First-principles data

According to AM05, MgSn3 in I4/mmm has a near-Fermi-level density of states (DOS, window half-width ≈ 0.4 eV) of 0.499 states/eV per atom.